Calculated properties

Formula; Space group; Case; Functional; Remark; E_surf [J/m2]
(1-10) triclinic Li5Nb6O18 surface; #1; -; r2SCAN; may be polar; 0.92
(10-17) rhombohedral BaIn2Sb2 surface; #166; -; r2SCAN+rVV10; -; 0.60
Rb6BaI8; Fm-3m; (100) surface; r2SCAN; -; 0.11
Nb2V4InSn; P4/mmm; (112) surface; PBEsol; -; 2.02
(110) cubic Cu3O4 surface; #225; -; r2SCAN; -; 0.54
(10-17) rhombohedral LiNbN2 surface; #166; -; r2SCAN; -; 0.96
(105) tetragonal YMn2AlGe surface; #107; -; r2SCAN; -; 1.38
(141) triclinic AgHg6InSi4O4F24 surface; #1; -; r2SCAN; -; 0.31
(111) tetragonal Mn2Pd2B surface; #123; -; r2SCAN; -; 0.90
SrO2; C2; (001) surface; r2SCAN; -; 0.11
(001) orthorhombic Al2VO4 surface; #74; -; r2SCAN; -; 1.67
(001) tetragonal PrMn2Si2 surface; #139; -; r2SCAN; -; 1.56
VGe; P213; (201) surface; r2SCAN; -; 1.78
Zn2MnO3; Cm; (010) surface; r2SCAN+U; -; 1.11
(101) orthorhombic NaZnBi surface; #62; -; r2SCAN+rVV10; -; 0.46
(11-21) trigonal Mg3Mn2Ge2Te7 surface; #156; -; r2SCAN; -; 0.35